Computed values

| formula | system | functional | density of states within about 0.4 eV of the Fermi level [states/eV per atom] |
|---|---|---|---|
| L12 Ni₃Si | Bi substituting for Si, 1-in-8 replacement | DFT-PBEsol | 0.592 |